Simulation summary

Crystal & Functional & Remark & q_Hirshfeld(Rh) in the product [e] \\
\hline
the gas-phase oxidative addition Rh(CH2CHCH2)(CO) + SiH2Cl2 → Rh(CH2CHCH2)(SiH2Cl)Cl(CO) & ωB97X-D3(BJ) & an atom bridges the metal and another atom in the product & 0.27 \\